r²SCAN+rVV10 predicts that HfSnS4 (P3m1) has a cell volume per atom of 22.8 Å3/atom.
SevenNet-0 (machine-learned potential) predicts that TiZn2Ge (P4/mmm) has a cell volume per atom of 15.7 Å3/atom.